First-principles data

| Formula | Symmetry | System | Method | Remark | Result |
|---|---|---|---|---|---|
| LaRhAl₁₁ | P-1 | neutral aluminum-site vacancy (V_Al) (next to 8 Al and 2 Rh), 26-atom cell, chemical potentials of the pure elements | MACE-MPA-0 (machine-learned potential) | - | E_form 0.43 eV |
| NbGaF6 | R-3 | Zr substituting for Nb, 1 in 4 | r2SCAN | - | largest local magnetic moment (spin contribution) 0.179 μ_B |
| trimanganese silicide | Fm-3m | tin atom occupying a manganese lattice site (Sn_Mn) (next to 8 Mn), substituted fraction x = 1/24 | PBEsol | doubtful | lattice parameter a 5.615 Å; average of the 8 shortest interatomic distances from the doping site 2.502 Å; ΔV/V (per-atom volumes) 2.698 % |
| SrAuBi | P-6m2 | - | r2SCAN | - | mean density of states in a window of roughly ±0.2 eV centred on EF 0.220 states/eV per atom; average Fermi velocity 3.950 10⁵ m/s |